DFT results

## HgZnPI (Pmm2), +2% biaxial strain in the (001) plane, other dimensions held
PBEsol results
electron effective mass m*: 0.15 m_0

## MgCdHf2O6 (R3)
PBE results
electron effective mass m*: 0.45 m_0

## chalcopyrite magnesium germanium diphosphide
LDA results
remark: doubtful
electron effective mass m*: 0.14 m_0

## rhombohedral HfO$_{6}$Pb$_{2}$Ti (#160), +1.5% biaxial strain in the (11-20) plane
GLLB-SC results
electron effective mass m*: 1.35 m_0

## otavite (cadmium(II) carbonate) (#167), +1.5% biaxial strain in the (0001) plane
MS2 results
electron effective mass m*: 0.54 m_0

## trigonal Cd$_{2}$Cl$_{6}$Zn (#164), +1.5% uniaxial strain along [11-20]
PBE+D3(BJ) results
electron effective mass m*: 0.37 m_0

## tetragonal CsF$_{4}$LiZn (#123), at 8 GPa
r²SCAN results
electron effective mass m*: 0.57 m_0

## orthorhombic HgMg$_{2}$O$_{4}$Zn (#38)
PBE results
electron effective mass m*: 0.22 m_0